Simulation summary

Formula & Case & Theory & Remark & ΔZPE of the forward barrier for H [eV] & Forward-barrier shift from zero-point motion with deuterium [eV] & ZPE correction to the reverse activation energy (H) [eV] & ZPE(transition state) − ZPE(final state) for deuterium [eV] & Zero-point vibrational energy (ZPVE) correction to the energy of reaction, with H [eV] & Change in reaction energy due to zero-point energy, deuterated [eV] \\
\hline
Si-centred dangling bond with C₃ back-bonds near the nitrogen-incorporated SiO2/4H-SiC polar-face interfaces & 0.7 Å into the 4H-SiC from interface 1, the Si face, (0001), of 4H-SiC against nitrided SiO2, total charge 0, reaction: Si-H + H2O → Si-OH + H2 & DFT-r2SCAN & one path at one site in one model; only H's modes are counted, with one too many at the saddle; not checked against measurements & -0.020 & -0.014 & 0.211 & 0.149 & -0.230 & -0.163 \\
regular O site near the interface between amorphous In2O3 and amorphous HfO2 on top of it & 0.3 Å into the amorphous In2O3 from interface 2, total charge +1, reaction: O-H → H on another O, sought towards the channel's middle & DFT-r2SCAN & one path at one site in one model; only H's modes are counted; not checked against measurements & -0.136 & -0.096 & -0.137 & -0.097 & 0.001 & 0.001 \\